First-principles data

| crystal | system | theory | remark | G_rel of the 3rd intermediate (adduct, T = 25 °C, zero at isolated reactants) [kJ/mol] | free energy of the fourth transition state (Si–O bond breaking with hydrogen transfer) with respect to the isolated reactants at 25 °C [kJ/mol] | free energy of the product complex with respect to the isolated reactants at 25 °C [kJ/mol] |
|---|---|---|---|---|---|---|
| hafnium silicate model compound SiF3-OHf(OH)3 undergoing Si–O cleavage by HF combined with H3O⁺ in aqueous medium | with 3 extra water molecules treated explicitly, 1 mol L⁻¹ preassembled etchant, via an associative pathway | ωB97M-V/C-PCM//B3LYP-D4 | this method missed its lab check; includes the metal's uptake of water; the metal may hold too few waters; forms with a further bridge, which can be much lower, were left out | -87.8 | -63.5 | -78.8 |